Formula & Space group & Case & Functional & Remark & Result \\
\hline
Y2Cr2CSi2 & C2/m & Ge substituting for Si, 1 in 8 & PET-MAD-S 1.6 (machine-learned potential) & - & substitution energy 0.1 eV \\
P$_2$WO$_8$ & P-3m1 & - & TASK & doubtful & hole mass (harmonic mean over directions) 6.688 m_e \\
FrAt & Pm-3m & - & PBEsol & - & electron effective mass 0.18 m_e \\
Sc$_4$CoSb & C2/c & - & r2SCAN+rVV10 & - & formation energy -0.5 eV/atom \\
MgNi$_4$Ga$_3$ & R-3m & - & r2SCAN & - & volume 12 Å³/atom \\
Li6Be3Si2Ge & Imm2 & - & PBEsol & doubtful: the gap is so narrow that the bands may be inverted & electron effective mass 0.44 m_e \\
Hf$_3$Ti$_5$Si$_8$ & Pm & - & OFR2 & doubtful: it includes the strain energy of another functional's geometry & formation energy -0.8 eV/atom \\
SrYAgSe$_3$ & P2$_1$/m & neutral Ag$_{\mathrm{Sr}}$, 24 atoms per supercell, pure elements as reference & SevenNet-0 (machine-learned potential) & - & formation energy 4.3 eV \\